DFT results

HISS predicts that Ag5Ge (space group C2/m) has a calculated band gap of 0.00 eV.

r²SCAN predicts that ordered In2S0.5Se0.5 (space group C2/m) (remark: without LO-TO splitting) has a highest zone-center phonon of 170 cm-1.